{"compound": "Hf₂CrIn", "space_group": "#123", "system": "+2.4% strain applied along the [100] axis", "method": "DFT-HSE06", "remark": "doubtful: differences from other cells or methods may come from unequal k-meshes, smearings or other settings", "lowest Γ-point phonon frequency excluding acoustic modes (imaginary reported as negative) [1/cm]": 77.28}
{"compound": "LiGaS₂", "space_group": "#122", "system": "at the lattice parameters of LiAlS₂", "method": "DFT-PBEsol", "lowest Γ-point phonon frequency excluding acoustic modes (imaginary reported as negative) [1/cm]": 111.1, "mean high-frequency relative permittivity": 5.048, "directionally averaged long-wavelength refractive index": 2.247, "signed birefringence (nε − nω)": 0.066}
{"compound": "CaCdAsH", "space_group": "#186", "method": "SevenNet-0 (machine-learned potential)", "lowest Γ-point phonon frequency excluding acoustic modes (imaginary reported as negative) [1/cm]": 49.02}
{"compound": "AgZnGaS₃", "space_group": "#8", "method": "DFT-HSE06", "lowest Γ-point phonon frequency excluding acoustic modes (imaginary reported as negative) [1/cm]": 48.82}
{"compound": "Zr3AuAl3Si2", "space_group": "P-62m", "method": "DFT-PBEsol", "lowest Γ-point phonon frequency excluding acoustic modes (imaginary reported as negative) [1/cm]": 91.31}
{"compound": "NbRh₂", "space_group": "#227", "method": "DFT-HSE06", "lowest Γ-point phonon frequency excluding acoustic modes (imaginary reported as negative) [1/cm]": -141.3}
{"compound": "LaScSbTe", "space_group": "#160", "method": "DFT-HSE06", "lowest Γ-point phonon frequency excluding acoustic modes (imaginary reported as negative) [1/cm]": 110.6}
{"compound": "L12 Mn₃Ge", "space_group": "#221", "system": "(001) in-plane biaxial strain of +2%, no out-of-plane cell relaxation", "method": "DFT-HSE06", "remark": "doubtful", "lowest Γ-point phonon frequency excluding acoustic modes (imaginary reported as negative) [1/cm]": 139.7}